a 3-atom Co cluster on α-cristobalite SiO2(101) with 4.9 single silanols per nm², lowest form found, unreacted with the surface; rev-vdW-DF2 (remark: the same calculation in r2SCAN+rVV10 missed its lab check; may include a change of the surface itself; rests on an intact structure that is metastable against reacting with the surface); average adatom–adatom binding energy per atom of the cluster, isolated-adatom reference (positive = attractive) 1.59 eV; E_detach (one atom to an isolated adatom) 2.25 eV; formation energy per atom relative to the bulk metal 2.94 eV; cluster binding energy per atom with respect to atoms in vacuum (> 0 if bound) 2.23 eV